Computed values

MnPd2PtO6 (Cmmm), +0.75% biaxial strain in the (001) plane
functional: PBEsol+DMFT
calculated band gap: 0.00 eV

trigonal HfSnS3Te (P3m1, no. 156)
functional: RPA@r²SCAN
formation energy: -1.02 eV atom⁻¹